Relaxed structures from a DFT study of interstitial H near the interface of Si3N4 on the polar faces of Al0.25Ga0.75N

They can include metastable forms and reference structures, such as a clean host or a free molecule. Learned potentials proposed many of the starting structures, and made any amorphous part.

A periodic cell (Al20Ga55H22N146Si50, charge +1), relaxed in r2SCAN:
293
Lattice="11.4786 0 0 -0.4415 11.4701 0 -0.3003 -0.2072 23.7841" pbc="T T T"
H 7.221 10.323 0.003
N 10.199 1.196 0.462
N 0.034 6.615 0.537
Al 0.788 10.146 0.484
N 2.138 8.852 0.621
N 10.472 9.638 0.553
N 9.168 4.403 0.676
N 6.982 1.976 0.771
N 3.809 2.691 0.833
N 0.744 3.5 0.836
N 6.08 5.021 0.764
N 4.288 11.076 0.767
N 1.605 0.339 0.929
N 3.092 5.802 0.934
N 8.293 7.365 0.906
N 5.224 8.041 0.89
N 7.457 10.419 0.982
Ga 8.731 2.498 1.235
Ga 10.136 7.838 1.306
Al 9.243 10.966 1.264
Ga 6.531 0.278 1.419
Ga 3.351 0.867 1.436
Al 0.386 1.662 1.352
Ga 5.679 3.182 1.389
Ga 10.943 4.855 1.396
Ga 7.826 5.564 1.44
Al 4.757 6.264 1.44
Ga 1.773 7.033 1.36
Ga 2.571 4.092 1.45
Ga 6.973 8.63 1.524
Ga 3.877 9.328 1.46
H 0.953 10.392 2.533
N 8.794 2.514 3.241
N 9.238 10.936 3.186
N 0.376 1.751 3.261
N 5.662 3.323 3.345
N 10.964 4.853 3.305
N 1.734 7.134 3.347
N 10.111 7.864 3.261
N 6.52 0.209 3.361
N 3.472 0.959 3.372
N 2.573 4.063 3.396
N 7.826 5.551 3.36
N 4.821 6.332 3.359
N 6.946 8.617 3.43
N 3.885 9.322 3.385
N 0.877 10.128 3.516
Ga 10.1 1.242 3.931
Ga 6.998 2.017 3.929
Al 3.042 5.834 3.918
Ga 10.509 9.657 3.942
Ga 1.7 0.532 4.035
Ga 3.907 2.766 3.984
Ga 0.803 3.532 3.965
Ga 9.2 4.288 3.95
Al 6.087 5.061 3.968
Ga -0.035 6.619 3.983
Ga 8.33 7.347 3.964
Al 5.216 8.08 3.999
Al 2.172 8.838 4.03
Ga 7.452 10.436 3.953
Ga 4.338 11.147 4.028
N 6.106 5.05 5.849
N 2.995 5.851 5.839
N 10.102 1.23 5.881
N 6.988 1.962 5.893
N 3.897 2.755 5.922
N 0.774 3.55 5.915
N 9.253 4.304 5.894
N -0.03 6.568 5.929
N 8.339 7.367 5.896
N 5.189 8.139 5.876
N 2.169 8.854 5.911
N 10.536 9.658 5.88
N 7.427 10.461 5.902
N 1.698 0.485 5.955
N 4.366 11.134 5.974
Al 6.55 0.217 6.527
Ga 8.762 2.503 6.511
Ga 5.672 3.267 6.534
Ga 2.57 4.057 6.526
Al 10.981 4.81 6.521
Ga 7.873 5.563 6.494
Ga 4.774 6.327 6.515
Al 1.721 7.095 6.503
Ga 10.112 7.878 6.536
Ga 6.978 8.649 6.498
Al 3.899 9.371 6.535
Ga 9.21 10.924 6.548
Ga 3.471 0.978 6.593
Ga 0.373 1.758 6.589
Ga 0.831 10.149 6.571
N 6.538 0.218 8.428
N 8.759 2.505 8.449
N 10.993 4.796 8.414
N 7.829 5.559 8.426
N 1.726 7.098 8.385
N 6.947 8.63 8.439
N 3.925 9.334 8.417
N 3.429 1.007 8.54
N 0.414 1.709 8.544
N 5.632 3.288 8.487
N 2.612 4.01 8.482
N 4.828 6.321 8.47
N 10.107 7.915 8.471
N 0.848 10.195 8.531
N 9.213 10.92 8.492
Ga 9.2 4.316 9.03
Ga -0.04 6.606 9.034
Ga 8.315 7.364 9.017
Al 5.225 8.094 9.033
Ga 10.084 1.24 9.122
Ga 6.982 2.001 9.093
Al 3.902 2.765 9.113
Ga 0.842 3.527 9.144
Al 6.109 5.037 9.05
Ga 3.023 5.818 9.095
Ga 2.157 8.859 9.122
Ga 7.428 10.411 9.086
Ga 4.315 11.137 9.078
Al 1.72 0.459 9.181
Ga 10.558 9.697 9.199
N 6.13 5.004 10.941
N 8.344 7.385 10.923
N 5.213 8.089 10.917
N 3.904 2.77 11.008
N 9.195 4.315 10.95
N 2.967 5.844 11.038
N -0.017 6.645 10.952
N 7.432 10.413 11.044
N 4.265 11.052 11.012
N 1.689 0.458 11.102
N 10.068 1.298 11.06
N 7.04 1.983 11.061
N 0.819 3.5 11.137
N 2.182 8.808 11.084
N 10.558 9.758 11.212
Ga 10.966 4.87 11.532
Ga 6.467 0.17 11.594
Al 8.785 2.582 11.583
Ga 5.672 3.233 11.635
Ga 7.861 5.623 11.584
Ga 4.786 6.274 11.559
Ga 10.099 7.903 11.606
Ga 6.984 8.599 11.567
Al 3.931 9.269 11.613
Ga 3.479 0.973 11.718
Al 0.352 1.71 11.661
Al 1.671 7.072 11.68
Ga 2.605 4.061 11.789
Ga 9.13 11.028 11.764
Ga 0.945 10.119 11.874
H 0.225 1.511 13.238
H 3.729 1.13 13.296
N 6.094 0.007 13.423
N 8.939 2.947 13.389
N 10.792 5.202 13.457
N 8.074 5.773 13.499
N 5.008 6.111 13.455
N 9.993 7.82 13.498
N 6.98 8.286 13.453
N 1.395 7.151 13.55
N 4.058 8.694 13.559
N 5.578 3.144 13.728
N 2.954 4.277 13.66
N 9.021 -0.003 13.804
N 1.575 9.832 13.816
H 6.55 3.394 13.945
H -0.017 4.536 13.875
Si 9.145 4.568 13.938
Si 8.395 7.417 14.007
Si 5.489 7.619 14.044
H 4.261 9.629 13.954
Si -0.214 6.842 14.117
Si 4.558 4.657 14.213
H 0.442 2.652 14.295
Si 2.383 8.343 14.316
Si 5.603 1.343 14.447
H 9.32 10.972 14.355
Si 6.956 11.183 14.486
Si 8.836 1.723 14.568
N 0.55 3.389 15.006
N 7.258 1.384 15.148
Si 2.173 3.897 15.12
Si 0.895 10.605 15.107
N 1.524 0.807 15.377
N 10.668 10.648 15.531
N 9.2 4.322 15.606
N 3.371 2.739 15.711
N 8.464 7.858 15.716
N 4.657 0.463 15.771
N 10.091 1.837 15.772
N 5.688 7.653 15.757
N 6.587 10.177 15.791
N 4.712 4.837 15.947
N -0.383 6.793 15.871
Si 10.614 3.458 16.028
N 2.806 8.046 16.009
Si -0.102 0.809 16.131
Si 3.023 1.177 16.142
H 9.04 5.116 16.211
N 1.951 5.252 16.248
Si 7.034 8.588 16.293
Si 9.805 7.585 16.749
Si 4.37 7.928 16.749
Si 4.541 3.346 16.839
N 1.281 10.024 16.751
Si 5.265 10.863 16.776
H 6.424 2.064 16.924
Si 0.5 5.75 17.002
Si 3.444 5.394 17.052
Si -0.37 10.197 17.148
Si 2.507 9.165 17.445
N 4.243 9.575 17.391
N 11.072 4.208 17.472
N 5.7 2.366 17.584
H 6.802 6.049 17.702
N 2.593 1.35 17.792
N 10.3 8.916 17.799
N -0.148 0.314 17.862
N 9.394 6.434 17.944
N 6.854 0.119 18.034
N 4.052 6.701 17.955
N 7.083 8.764 18.009
N 3.496 4.006 18.058
H 2.02 0.619 18.186
N 0.606 6.742 18.444
H 8.751 2.139 18.477
Si 7.925 5.992 18.651
Si 7.372 10.357 18.732
Si 2.667 2.734 18.787
Si 10.058 3.885 18.907
Si 5.922 1.276 19.007
N 9.633 2.205 18.981
N 8.351 4.429 19.201
Si 10.566 6.507 19.22
N 2.103 8.847 19.189
Si 10.352 0.684 19.265
N 8.977 10.668 19.367
Si 10.112 9.294 19.5
Si 6.498 8.124 19.567
Si 4.271 6.276 19.674
N 4.976 -0.065 19.814
N 1.291 3.026 19.821
Si 1.606 7.264 19.789
N 10.924 4.976 19.938
N 3.795 2.309 19.989
N 5.422 4.904 20.028
N 2.562 5.858 20.136
N 7.497 6.867 20.108
N 4.891 7.924 20.128
N 6.391 2.475 20.236
N 9.91 7.767 20.174
N 6.639 9.752 20.174
Si 7.104 4.043 20.292
N 2.137 0.314 20.364
Si 1.718 10.06 20.427
Si 1.122 4.652 20.465
N -0.031 9.885 20.481
Si 3.769 0.746 20.642
Si 4.887 3.371 20.613
Si 4.781 9.733 20.651
Si 1.122 1.597 20.896
H -0.386 10.732 20.947
N 10.982 0.935 20.992
Si 8.698 7.373 21.314
N 0.708 7.367 21.427
H 0.147 8.217 21.368
N 3.131 9.868 21.537
Si 7.263 10.103 21.763
N 8.361 0.29 22.01
N 7.34 4.321 22.035
N 0.773 4.819 22.186
N 9.541 6.031 22.22
N 8.237 8.767 22.172
H 7.555 0.835 22.341
N 4.062 0.938 22.327
N 4.498 3.645 22.273
N 5.533 10.145 22.262
Si 9.799 1.264 22.352
N 1.653 2.276 22.399
N 10.099 3.037 22.373
H 5.464 6.143 22.397
Si -0.168 6.23 22.491
Si 8.948 4.404 22.684
Si 5.756 4.75 22.791
Si 4.052 10.828 22.797
Si 3.414 2.408 22.891
Si 0.361 3.341 22.893
H 2.107 8.396 23.442
H 9.704 9.263 23.407
H 7.931 7.295 23.678
H 4.962 7.884 23.653

A periodic cell (Al20Ga55H22N146Si50, net moment 1 μB), relaxed in r2SCAN:
293
Lattice="11.4786 0 0 -0.4415 11.4701 0 -0.3003 -0.2072 23.7841" pbc="T T T"
H 7.456 10.32 0.023
N 10.171 1.23 0.419
N 0.047 6.613 0.541
N 9.173 4.41 0.676
N 10.554 9.613 0.745
N 1.664 0.426 0.85
N 6.985 1.981 0.776
N 3.826 2.713 0.836
N 0.745 3.512 0.835
N 6.087 5.024 0.768
N 2.123 8.903 0.832
N 4.309 11.08 0.776
N 3.105 5.807 0.943
N 8.297 7.36 0.917
N 5.253 8.05 0.908
N 7.535 10.435 1.022
Ga 8.738 2.499 1.221
Al 0.371 1.665 1.348
Ga 10.136 7.829 1.324
Al 9.348 10.983 1.346
Ga 6.571 0.265 1.403
Ga 5.688 3.187 1.396
Ga 10.952 4.863 1.399
Ga 7.832 5.566 1.446
Al 4.768 6.274 1.447
Ga 1.792 7.05 1.37
Al 0.801 10.177 1.379
Ga 3.394 0.899 1.459
Ga 2.572 4.1 1.455
Ga 7.003 8.649 1.535
Ga 3.902 9.328 1.491
H 0.037 0.021 1.98
N 8.803 2.51 3.24
N 0.388 1.788 3.284
N 10.97 4.85 3.312
N 10.11 7.844 3.287
N 0.885 10.074 3.311
N 9.222 10.929 3.275
N 6.532 0.201 3.357
N 3.487 0.952 3.387
N 5.667 3.317 3.355
N 2.587 4.064 3.403
N 7.831 5.544 3.368
N 4.832 6.329 3.369
N 1.742 7.112 3.369
N 6.954 8.612 3.446
N 3.906 9.318 3.417
Ga 1.684 0.446 3.944
Ga 10.116 1.244 3.944
Ga 7.008 2.007 3.921
Ga 9.209 4.282 3.947
Al 3.051 5.833 3.923
Ga 10.562 9.649 3.933
Ga 3.907 2.759 3.989
Ga 0.817 3.538 3.978
Al 6.093 5.055 3.972
Ga -0.027 6.612 3.989
Ga 8.338 7.343 3.973
Al 5.226 8.077 4.01
Al 2.149 8.853 3.994
Ga 7.455 10.43 3.976
Ga 4.354 11.14 4.029
N 3.006 5.845 5.85
N 1.699 0.46 5.904
N 10.107 1.231 5.897
N 6.995 1.956 5.896
N 3.9 2.75 5.929
N 0.784 3.551 5.931
N 9.259 4.299 5.899
N 6.112 5.042 5.857
N -0.025 6.559 5.941
N 8.342 7.36 5.91
N 5.198 8.129 5.89
N 2.172 8.852 5.897
N 10.548 9.65 5.884
N 7.425 10.454 5.928
N 4.375 11.13 5.981
Al 6.553 0.213 6.533
Ga 8.767 2.499 6.512
Ga 5.677 3.257 6.532
Ga 2.578 4.054 6.528
Al 10.987 4.805 6.526
Ga 7.879 5.557 6.495
Ga 4.781 6.32 6.518
Al 1.727 7.096 6.492
Ga 10.119 7.873 6.533
Ga 6.982 8.642 6.506
Al 3.9 9.365 6.523
Ga 9.218 10.916 6.539
Ga 3.462 0.964 6.567
Ga 0.391 1.744 6.565
Ga 0.839 10.141 6.557
N 6.54 0.216 8.436
N 10.995 4.792 8.421
N 7.831 5.553 8.431
N 1.731 7.096 8.382
N 6.95 8.624 8.45
N 3.927 9.329 8.413
N 3.427 1.002 8.528
N 0.423 1.701 8.534
N 8.761 2.502 8.455
N 5.636 3.283 8.49
N 2.617 4.007 8.488
N 4.832 6.316 8.476
N 10.111 7.911 8.474
N 0.852 10.191 8.527
N 9.217 10.915 8.492
Ga 9.203 4.312 9.03
Ga -0.035 6.604 9.029
Ga 8.319 7.359 9.016
Al 5.226 8.09 9.031
Ga 10.091 1.235 9.111
Ga 6.985 1.998 9.094
Al 3.904 2.757 9.106
Ga 0.846 3.519 9.136
Al 6.111 5.032 9.05
Ga 3.026 5.816 9.092
Ga 2.159 8.857 9.116
Ga 7.433 10.408 9.083
Ga 4.314 11.134 9.068
Al 1.723 0.454 9.173
Ga 10.563 9.693 9.191
N 6.131 5.001 10.944
N 8.346 7.381 10.924
N 5.212 8.087 10.917
N 3.906 2.765 11.005
N 9.196 4.313 10.953
N 2.967 5.842 11.039
N -0.015 6.643 10.951
N 7.433 10.411 11.045
N 4.265 11.049 11.008
N 1.691 0.455 11.098
N 10.071 1.295 11.056
N 7.041 1.981 11.065
N 0.82 3.496 11.135
N 2.182 8.806 11.083
N 10.561 9.755 11.211
Ga 10.968 4.867 11.529
Ga 6.467 0.167 11.591
Al 8.788 2.579 11.58
Ga 5.673 3.23 11.633
Ga 7.863 5.62 11.583
Ga 4.786 6.272 11.557
Ga 10.1 7.901 11.604
Ga 6.985 8.596 11.563
Al 3.93 9.268 11.609
Ga 3.479 0.969 11.714
Al 0.354 1.707 11.657
Al 1.671 7.071 11.679
Ga 2.606 4.058 11.785
Ga 9.132 11.025 11.758
Ga 0.945 10.117 11.87
H 0.228 1.51 13.234
H 3.728 1.127 13.292
N 6.091 0.007 13.422
N 8.94 2.946 13.387
N 10.791 5.202 13.455
N 8.072 5.772 13.499
N 5.006 6.111 13.455
N 1.392 7.152 13.55
N 9.99 7.819 13.497
N 6.977 8.283 13.45
N 4.056 8.694 13.557
N 5.574 3.144 13.728
N 2.95 4.277 13.659
N 9.019 -0.003 13.804
N 1.573 9.833 13.816
H 6.546 3.394 13.947
H -0.019 4.535 13.874
Si 9.145 4.566 13.936
Si 8.392 7.417 14.007
Si 5.486 7.62 14.044
H 4.259 9.628 13.952
Si -0.216 6.842 14.118
Si 4.553 4.658 14.213
H 0.44 2.651 14.295
Si 2.38 8.344 14.317
Si 5.599 1.343 14.446
H 9.318 10.972 14.355
Si 6.954 11.184 14.486
Si 8.835 1.722 14.566
N 0.547 3.389 15.005
N 7.256 1.386 15.145
Si 2.168 3.9 15.121
Si 0.892 10.605 15.108
N 1.521 0.807 15.376
N 10.665 10.649 15.53
N 9.197 4.321 15.604
N 3.366 2.74 15.709
N 8.46 7.858 15.714
N 4.653 0.465 15.77
N 10.09 1.837 15.769
N 5.683 7.656 15.755
N 6.583 10.178 15.789
N 4.705 4.838 15.946
N -0.388 6.793 15.87
Si 10.612 3.458 16.029
N 2.802 8.047 16.007
Si -0.105 0.809 16.134
Si 3.018 1.179 16.143
H 9.037 5.115 16.21
N 1.945 5.255 16.247
Si 7.03 8.589 16.296
Si 9.8 7.585 16.75
Si 4.365 7.93 16.749
Si 4.534 3.347 16.84
N 1.278 10.024 16.75
Si 5.262 10.865 16.778
H 6.419 2.068 16.927
Si 0.494 5.753 17.006
Si 3.438 5.396 17.054
Si -0.373 10.2 17.151
N 4.238 9.577 17.387
N 11.068 4.21 17.47
Si 2.502 9.166 17.453
N 5.693 2.37 17.583
H 6.803 6.047 17.694
N 2.589 1.354 17.792
N 10.294 8.917 17.793
N -0.152 0.317 17.86
N 9.392 6.435 17.943
N 6.846 0.123 18.031
N 4.048 6.703 17.953
N 7.076 8.767 18.008
N 3.488 4.006 18.055
H 2.029 0.618 18.195
N 0.599 6.748 18.444
H 8.743 2.141 18.481
Si 7.921 5.994 18.65
Si 7.363 10.36 18.734
Si 2.663 2.736 18.794
Si 10.053 3.888 18.908
Si 5.911 1.279 19.011
N 9.631 2.207 18.972
N 8.346 4.43 19.198
Si 10.56 6.513 19.227
N 2.099 8.85 19.19
Si 10.35 0.686 19.271
N 8.969 10.671 19.356
Si 10.102 9.298 19.495
Si 6.491 8.126 19.573
Si 4.265 6.279 19.676
N 4.968 -0.057 19.81
N 1.286 3.029 19.821
Si 1.598 7.269 19.796
N 10.92 4.979 19.934
N 3.795 2.309 19.989
N 5.416 4.906 20.022
N 2.557 5.861 20.13
N 7.491 6.865 20.103
N 4.883 7.924 20.127
N 6.389 2.481 20.233
N 9.894 7.773 20.172
N 6.625 9.756 20.169
Si 7.101 4.049 20.296
N 2.13 0.32 20.363
Si 1.707 10.065 20.433
Si 1.116 4.655 20.468
N -0.038 9.891 20.452
Si 4.884 3.374 20.614
Si 3.763 0.745 20.651
Si 4.769 9.738 20.656
Si 1.114 1.598 20.904
N 10.973 0.941 20.989
H -0.399 10.704 20.967
Si 8.687 7.382 21.323
N 0.7 7.37 21.418
H 0.157 8.233 21.377
N 3.126 9.879 21.53
Si 7.242 10.103 21.766
N 8.342 0.297 21.982
N 7.341 4.327 22.035
N 0.773 4.828 22.183
N 9.542 6.041 22.22
N 8.196 8.759 22.169
H 7.537 0.842 22.312
N 4.059 0.94 22.333
N 4.5 3.648 22.273
N 5.518 10.148 22.259
Si 9.781 1.273 22.352
N 1.655 2.289 22.397
N 10.099 3.053 22.357
H 5.461 6.143 22.399
Si -0.164 6.241 22.503
Si 8.953 4.415 22.685
Si 5.758 4.753 22.799
Si 4.043 10.827 22.809
Si 3.414 2.413 22.897
Si 0.359 3.35 22.895
H 10.132 9.354 23.512
H 1.903 8.665 23.595
H 7.941 7.305 23.689
H 4.982 7.902 23.671

A periodic cell (Al20Ga55H22N146Si50, net moment 1 μB), relaxed in r2SCAN:
293
Lattice="11.4786 0 0 -0.4415 11.4701 0 -0.3003 -0.2072 23.7841" pbc="T T T"
H 7.29 10.316 0.007
N 10.16 1.213 0.402
N 0.041 6.658 0.523
N 9.163 4.421 0.665
N 6.96 1.987 0.76
N 3.809 2.714 0.834
N 0.742 3.585 0.777
N 6.083 5.03 0.766
N 2.126 8.917 0.837
N 10.573 9.702 0.82
N 4.286 11.085 0.776
N 3.102 5.815 0.935
N 8.308 7.382 0.913
N 5.248 8.047 0.908
N 1.586 0.463 1.037
N 7.471 10.433 0.994
Al 0.333 1.757 1.235
Ga 8.704 2.519 1.226
Ga 10.143 7.881 1.328
Al 9.255 10.987 1.289
Ga 6.531 0.282 1.41
Ga 5.665 3.191 1.397
Ga 2.564 4.108 1.436
Ga 10.938 4.903 1.38
Ga 7.828 5.584 1.438
Al 4.763 6.274 1.446
Ga 1.792 7.059 1.364
Al 0.843 10.202 1.441
Ga 3.34 0.901 1.467
Ga 6.991 8.642 1.536
Ga 3.905 9.333 1.496
N -0.005 2.104 3.057
N 8.685 2.555 3.242
N 9.253 10.961 3.215
N 10.919 4.937 3.292
N 10.1 7.885 3.289
N 0.917 9.966 3.333
N 6.57 0.197 3.361
N 3.587 0.905 3.4
H 0.707 1.395 3.416
N 5.621 3.324 3.356
N 2.557 4.034 3.389
N 7.809 5.565 3.36
N 4.824 6.32 3.369
N 1.75 7.068 3.365
N 6.96 8.616 3.445
N 3.924 9.295 3.424
Ga 9.978 1.285 3.924
Ga 6.948 2.02 3.936
Ga 0.754 3.636 3.946
Ga 9.18 4.305 3.936
Al 3.051 5.798 3.92
Ga 10.577 9.678 3.938
Ga 3.878 2.728 3.998
Al 6.082 5.05 3.97
Ga -0.04 6.657 3.989
Ga 8.342 7.35 3.97
Al 5.238 8.059 4.014
Al 2.183 8.779 4.008
Ga 7.488 10.428 3.962
Ga 4.423 11.101 4.046
Ga 1.895 0.225 4.082
N 3.013 5.815 5.848
N 10.114 1.223 5.87
N 6.994 1.946 5.908
N 3.905 2.726 5.94
N 0.78 3.529 5.899
N 9.261 4.294 5.89
N 6.118 5.029 5.856
N -0.018 6.55 5.942
N 8.351 7.351 5.909
N 5.213 8.11 5.895
N 2.195 8.814 5.911
N 10.565 9.644 5.891
N 7.453 10.445 5.917
N 1.773 0.387 6.021
N 4.411 11.101 5.999
Al 6.58 0.198 6.541
Ga 0.419 1.706 6.53
Ga 8.774 2.495 6.509
Ga 5.679 3.25 6.539
Ga 2.578 4.026 6.524
Al 10.989 4.791 6.519
Ga 7.884 5.55 6.493
Ga 4.787 6.302 6.52
Al 1.739 7.064 6.5
Ga 10.125 7.864 6.534
Ga 6.996 8.634 6.505
Al 3.919 9.342 6.537
Ga 9.239 10.91 6.541
Ga 3.519 0.943 6.619
Ga 0.858 10.082 6.609
N 6.559 0.202 8.443
N 11.005 4.777 8.414
N 7.839 5.543 8.43
N 1.742 7.075 8.388
N 6.961 8.616 8.449
N 3.939 9.313 8.425
N 0.437 1.683 8.515
N 8.773 2.491 8.451
N 5.646 3.273 8.497
N 2.624 3.987 8.486
N 4.84 6.301 8.479
N 10.119 7.898 8.476
N 9.233 10.904 8.493
N 3.459 0.989 8.566
N 0.863 10.158 8.564
Ga 9.213 4.301 9.027
Ga -0.026 6.589 9.029
Ga 8.328 7.347 9.015
Al 5.239 8.075 9.034
Ga 10.108 1.226 9.107
Ga 6.997 1.987 9.095
Al 3.917 2.748 9.12
Ga 0.853 3.499 9.13
Al 6.122 5.021 9.053
Ga 3.035 5.795 9.094
Ga 2.176 8.83 9.134
Ga 7.45 10.397 9.088
Ga 4.336 11.114 9.086
Al 1.738 0.437 9.171
Ga 10.569 9.677 9.206
N 9.205 4.305 10.949
N 6.141 4.992 10.946
N 8.354 7.373 10.923
N 5.223 8.076 10.919
N 3.916 2.759 11.016
N 2.976 5.83 11.04
N -0.006 6.633 10.951
N 7.445 10.402 11.049
N 4.278 11.035 11.021
N 1.7 0.445 11.099
N 10.082 1.287 11.052
N 7.052 1.972 11.066
N 0.828 3.484 11.131
N 2.195 8.791 11.095
N 10.567 9.746 11.219
Ga 10.977 4.857 11.527
Ga 6.48 0.159 11.596
Al 8.799 2.571 11.578
Ga 5.684 3.223 11.638
Ga 7.872 5.613 11.582
Ga 4.795 6.262 11.558
Ga 10.108 7.891 11.605
Ga 6.995 8.588 11.564
Al 3.942 9.255 11.617
Ga 3.489 0.959 11.717
Al 0.364 1.697 11.657
Al 1.681 7.057 11.683
Ga 2.613 4.048 11.787
Ga 9.142 11.019 11.763
Ga 0.955 10.108 11.87
H 0.233 1.504 13.234
H 3.732 1.121 13.295
N 6.101 0.008 13.425
N 8.947 2.943 13.383
N 6.982 8.279 13.45
N 10.797 5.197 13.452
N 8.078 5.768 13.496
N 5.013 6.106 13.454
N 9.995 7.814 13.496
N 1.398 7.146 13.552
N 4.063 8.689 13.56
N 5.581 3.142 13.731
N 2.954 4.277 13.659
N 9.026 -0.004 13.804
N 1.58 9.828 13.813
H -0.013 4.532 13.873
Si 9.151 4.563 13.932
H 6.552 3.395 13.952
Si 8.397 7.413 14.005
Si 5.493 7.615 14.043
H 4.267 9.623 13.955
Si -0.211 6.838 14.116
Si 4.558 4.656 14.213
H 0.447 2.651 14.293
Si 2.385 8.341 14.316
Si 5.609 1.344 14.448
H 9.327 10.973 14.357
Si 6.962 11.185 14.488
Si 8.842 1.722 14.564
N 0.553 3.389 15.003
N 7.265 1.387 15.147
Si 2.173 3.902 15.12
Si 0.899 10.606 15.103
N 1.53 0.808 15.369
N 10.672 10.652 15.521
N 9.2 4.318 15.6
N 3.371 2.743 15.708
N 8.462 7.86 15.71
N 4.659 0.468 15.768
N 10.098 1.838 15.764
N 5.688 7.656 15.754
N 6.589 10.18 15.79
N 4.709 4.842 15.944
N -0.386 6.793 15.867
Si 10.616 3.459 16.025
N 2.805 8.048 16.006
Si -0.097 0.811 16.126
Si 3.025 1.181 16.139
H 9.04 5.113 16.205
N 1.948 5.257 16.245
Si 7.034 8.59 16.294
Si 9.802 7.588 16.744
Si 4.37 7.933 16.747
N 1.282 10.026 16.744
Si 4.538 3.352 16.839
Si 5.266 10.868 16.776
H 6.423 2.072 16.926
Si 0.496 5.755 17.003
Si 3.442 5.4 17.051
Si -0.369 10.202 17.143
Si 2.506 9.17 17.447
N 4.242 9.58 17.383
N 11.069 4.215 17.464
N 5.697 2.375 17.581
H 6.799 6.054 17.691
N 2.592 1.357 17.786
N 10.294 8.921 17.784
N -0.148 0.32 17.851
N 9.388 6.439 17.936
N 4.054 6.707 17.949
N 6.845 0.127 18.03
N 7.076 8.77 18.006
N 3.491 4.011 18.052
H 2.034 0.62 18.191
N 0.597 6.755 18.438
H 8.737 2.146 18.468
Si 7.917 6.001 18.646
Si 7.361 10.364 18.73
Si 2.664 2.74 18.786
Si 10.046 3.895 18.897
Si 5.91 1.284 19.01
N 9.627 2.212 18.955
N 8.34 4.435 19.191
Si 10.556 6.521 19.219
N 2.1 8.86 19.182
Si 10.348 0.693 19.256
N 8.968 10.678 19.345
Si 10.099 9.305 19.485
Si 6.488 8.131 19.57
Si 4.264 6.286 19.672
N 4.966 -0.051 19.808
N 1.284 3.04 19.806
Si 1.596 7.282 19.787
N 10.914 4.986 19.92
N 3.793 2.314 19.985
N 5.41 4.912 20.02
N 2.554 5.872 20.115
N 7.488 6.871 20.1
N 4.88 7.931 20.124
N 6.385 2.486 20.233
N 9.889 7.782 20.163
N 6.623 9.761 20.166
Si 7.094 4.056 20.29
N 2.127 0.329 20.356
Si 1.115 4.671 20.441
N -0.041 9.901 20.441
Si 1.705 10.074 20.426
Si 3.759 0.751 20.648
Si 4.88 3.379 20.614
Si 4.767 9.745 20.654
Si 1.11 1.608 20.89
N 10.968 0.95 20.973
H -0.402 10.717 20.951
Si 8.685 7.392 21.317
N 0.698 7.393 21.403
H 0.159 8.258 21.361
N 3.122 9.886 21.524
Si 7.243 10.111 21.76
N 8.333 0.308 21.96
N 7.333 4.336 22.029
N 0.774 4.861 22.15
N 9.539 6.049 22.208
N 8.198 8.769 22.167
N 4.049 0.945 22.33
H 7.524 0.857 22.275
Si 9.773 1.279 22.331
N 10.092 3.062 22.34
N 4.493 3.652 22.272
N 5.515 10.157 22.257
N 1.644 2.304 22.382
H 5.452 6.148 22.397
Si -0.167 6.267 22.487
Si 8.945 4.424 22.674
Si 5.751 4.757 22.797
Si 4.033 10.833 22.809
Si 3.404 2.416 22.896
Si 0.356 3.388 22.85
H 1.906 8.688 23.599
H 10.25 9.474 23.579
H 7.953 7.331 23.686
H 4.977 7.896 23.671
